DFT results

Q: What does rev-vdW-DF2 give for the band of the symmetric Si-Cl stretch of Cl bonded to Si (one mode per cell) at the reacting site after the step O-H* + Si(nPr)Cl3 → O-SiCl3* + C3H8 on low-cristobalite SiO2(101) (single-silanol coverage: 4.9 nm⁻²) (1.6 nm² cell) (remark: such values missed their lab check in r2SCAN+rVV10; the product may have lower forms; less sure, as it couples to atoms that were held)?
A: The harm. freq. is 437 1/cm.